Compound; Space group; Case; Method; Result
Cu2NiMn3O8; P4332; -; r2SCAN+U; cell volume per atom 10.2 Å³ per atom
orthorhombic LiRhAl2; Cmcm; -; r2SCAN, quasi-harmonic to first order; "direction-averaged linear expansion coefficient αL(300 K) computed with the r2SCAN functional 12.7 ×10⁻⁶ K⁻¹; mean linear CTE (300–1000 K, r2SCAN) 14.2 ×10⁻⁶ K⁻¹; average Grüneisen parameter at room temperature (r2SCAN) 1.66; r2SCAN thermal pressure coefficient at room temperature 4.33 MPa/K"
orthorhombic KBaPdTaO6; Pnnm; -; r2SCAN+rVV10; magnetization M 0.00 μB per atom
tetragonal Ra2FeCu3As4; P42/mcm; -; r2SCAN; magnetization M 0.34 μB per atom
tetragonal ScNiPt2; P4/mmm; -; r2SCAN; "site magnetic moment (max.) 0.60 μ_B; saturation magnetic polarisation Js 0.12 T; absolute spin polarisation at the Fermi level 65 %; lowest energy among non-FM spin configurations, referenced to FM 41 meV per magnetic atom"
ZrMnNi4; F-43m; -; r2SCAN; "site magnetic moment (max.) 3.98 μ_B; saturation magnetic polarisation Js 0.78 T; absolute spin polarisation at the Fermi level 44 %; lowest energy among non-FM spin configurations, referenced to FM 81 meV per magnetic atom"
triclinic La8Bi7IO32; P1; -; HSE06; "calculated density 7.51 g/cm3; signed distance to the hull of all other phases (positive above) 65 meV atom⁻¹"
Fe2TaGa; Fm-3m; -; r2SCAN; bulk modulus K 160 GPa
CdFe16Ge7O32; Cm; -; r2SCAN+U; bulk modulus K 185 GPa
CsHf16Si16Sb8Te8; C2/m; -; r2SCAN+rVV10; magnetization M 0.00 μB per atom
Sc7O6N2; Fm-3m; -; r2SCAN; enthalpy of formation -3.15 eV per atom
rhombohedral TlSbO3; R-3; -; vdW-DF3-opt2; enthalpy of formation -1.34 eV per atom
tetragonal TlInTe2; I4/mcm; -; r2SCAN+rVV10; "mean surface energy of the equilibrium morphology 0.37 J/m^2; dominant facet family's share of the equilibrium crystal shape (ECS) area 38 %; equilibrium crystal shape (ECS) flatness 1; equilibrium crystal shape (ECS) elongation 1.86; ECS sphericity 0.92; formation energy of a 5 nm nanoparticle -0.376 eV per atom"
BeZnGe2As4; Pc; -; r2SCAN; enthalpy of formation -0.22 eV per atom
ScAlHf2N2; P63/mmc; neutral N vacancy; r2SCAN; total magnetic moment difference (cell with one vacancy minus perfect cell) 0.00 μ_B
Na10TaGaP6; P21/c; -; r2SCAN; cell volume per atom 21.7 Å³ per atom